Calculated properties

mBEEF gives trigonal Fe$_{5}$Ge in P$\bar{3}$m1, trigonal a density of states N(E) averaged over approximately E$_{F}$ ± 0.2 eV of 0.701 states/eV per atom, a spin polarisation of the electronic states near the Fermi level of -37.41 % and a largest local magnetic moment (spin contribution) of 2.543 μ_B.

PET-OMat-S (machine-learned potential) gives orthorhombic Cu$_{2}$InGaTe$_{4}$ in Pmm2, orthorhombic a ΔE relative to the I$\bar{4}$2m configuration of 1.861 meV atom⁻¹.

SevenNet-0 (machine-learned potential) predicts that tetragonal FeMnAl$_{2}$ in P4/mmm, tetragonal (remark: without LO-TO splitting) has a highest-frequency Γ mode without LO–TO splitting of 309 cm^-1.

DFT-r2SCAN predicts that hexagonal ZrScC$_{4}$ in P6/mmm, hexagonal has a volume per atom of 9 Å³ per atom.

rev-vdW-DF2 predicts that tetragonal sulfur(VI) oxide (SO$_{3}$) in P$\bar{4}$2$_{1}$c, tetragonal has a calculated minimum direct band gap of 5.126 eV.

PBEsol+DMFT predicts that tetragonal Sr$_{2}$CaRuO$_{6}$ in I4/m, tetragonal (-2.4% biaxial strain in the (001) plane) has a highest long-lived on-site d-electron moment in the paramagnetic (PM) phase of 1.438 μ_B and an instantaneous d-shell moment (maximum over sites) of 2.084 μ_B.

r²SCAN+D3(BJ) predicts that monoclinic C$_{2}$F$_{6}$Zn in P2$_{1}$/c, monoclinic (at 2 GPa) (remark: doubtful) has a hole effective mass (harmonic mean over directions) of 3.162 m₀.

PET-OMat-S (machine-learned potential) predicts that TaV2Ni6Cd3 in Cmmm has a polycrystalline shear modulus in the Voigt-Reuss-Hill approximation of 43.33 GPa, a Young's modulus E in the Hill approximation of 117.5 GPa, a ν$_{VRH}$ of 0.356, a longitudinal wave speed c$_{L}$ in a polycrystal of 4.500 km s⁻¹, a polycrystalline shear wave velocity of 2.126 km s⁻¹ and an elastic Debye temperature θ$_{D}$ of 295.3 K.

DFT-PBEsol predicts that tetragonal MnFe$_{5}$Cd$_{4}$ in P4/mmm, tetragonal (remark: doubtful) has a D$_{calc}$ of 9.125 g/cm3, an average distance from each atom to its closest neighbor of 2.634 Å, an a of 2.742 Å and a cell length c of 18.97 Å.

DFT-PBEsol gives trigonal RuIr in P$\bar{3}$m1, trigonal (-3% biaxial strain in the (0001) plane) a volume per atom of 13 Å³ per atom.

DFT-PBEsol predicts that Be4ZnS5 in I-4m2 has a calculated band gap of 2.8 eV.

DFT-PBEsol gives tetragonal Rb$_{3}$SiH$_{7}$ in P4/mbm, tetragonal a CBM effective mass of 0.67 m₀.

PET-OMat-S (machine-learned potential) gives monoclinic Zr$_{2}$TiWN$_{4}$ in C2/m, monoclinic a heat of formation of -1.3 eV atom⁻¹.

PBE0@PBE predicts that wurtzite aluminium arsenide (-2% uniaxial strain along [0001]) has a calculated band gap of 2.9 eV. Experiment gives unstrained AlAs (F-43m) a band gap of 2.16 eV (approximate).

PET-MAD-S 1.6 (machine-learned potential) predicts that Pb5S2SeTe2 in I4mm has a volume per atom of 31 Å³ per atom.

rev-vdW-DF2 gives orthorhombic Cr$_{3}$Cu in Cmmm, orthorhombic a density of states N(E) averaged over approximately E$_{F}$ ± 0.2 eV of 0.842 states/eV per atom and a mean Fermi velocity ⟨v$_{F}$⟩ of 3.689 10⁵ m/s.

EV93 gives CoPt2Cu2Al in Fmm2 (at 6 GPa) a density of states N(E) averaged over approximately E$_{F}$ ± 0.2 eV of 0.794 states/eV per atom, a spin polarisation of the electronic states near the Fermi level of -31.18 % and a largest local magnetic moment (spin contribution) of 1.378 μ_B.

DFT-HSE06 gives trigonal Ta$_{2}$TiSi$_{2}$C$_{5}$ in P3m1, trigonal (P3m1 order with 30% unlike pairs) (remark: doubtful: it includes the strain energy of another functional's geometry) an E$_{rel}$ (reference: P3m1 ordering, 20% unlike pairs) of 18.32 meV atom⁻¹.

RS-DDH gives tetragonal SrCuSeF in P4/nmm, tetragonal (-0.75% biaxial strain in the (001) plane) an absorption edge at α = 10 μm⁻¹ of 3.601 eV, a reflectance at 589 nm of 16.84 %, a real part of the complex refractive index at 589 nm of 2.392, a k at 589 nm of 0.000, a real part of the complex refractive index at 193 nm of 2.190 and a k at 193 nm of 1.227.

DFT-PBEsol gives monoclinic ScMnH$_{5}$ in C2/c, monoclinic a density of states N(E) averaged over approximately E$_{F}$ ± 0.4 eV of 0.374 states/eV per atom.

DFT-r2SCAN predicts that monoclinic La$_{3}$Al$_{4}$Ge$_{2}$ in C2/m, monoclinic has an a of 11.68 Å, a lattice constant b of 4.334 Å, a cell length c of 8.749 Å, a D$_{calc}$ of 5.088 g/cm3, an average distance from each atom to its closest neighbor of 2.771 Å and a β (conventional cell) of 99.24 °.

r²SCAN+rVV10 predicts that tetragonal YTi$_{2}$Ir$_{2}$ in I4/mmm, tetragonal has a heat of formation of -0.9 eV atom⁻¹.

DFT-r2SCAN gives trigonal HfSn$_{4}$Se$_{10}$ in P$\bar{3}$m1, trigonal a calculated minimum direct band gap of 1.313 eV.

HSEsol predicts that monoclinic ScSbSe$_{3}$ in Cc, monoclinic has a calculated band gap of 0.7 eV.